Calculations on LuSi (Cmcm) (0.2 at.% excess Si) with RPBE + dilute-defect thermodynamics (remark: the same calculation in r2SCAN missed its lab check on diffusion in compounds; a lower path may exist) yield an effective activation energy at 300 °C of diffusion by the Si vacancy, formation plus migration (along a) of 6.89 eV, an effective activation energy at 300 °C of diffusion by the Si antisite-vacancy pair, formation plus migration (along a) of 1.97 eV and an effective activation energy at 300 °C of diffusion by the divacancy, formation plus migration (along a) of 4.75 eV.